Calculated properties

At the RPBE//rev-vdW-DF2 level, the elementary step NH2* + * → NH* + H* on Rh(211) (remark: not checked against measurements) shows a reaction energy with each species adsorbed separately of 0.34 eV.